DFT results

* Li2O in P-3m1: PBE0 computed minimum direct band gap 4.299 eV
* Ag2BiGaSe4 in I-4, fixed Ag2InGaSe4 cell: PET-MAD-S 1.6 (machine-learned potential) (remark: without LO-TO splitting) maximum zone-center phonon frequency (no LO-TO splitting) 251 cm^-1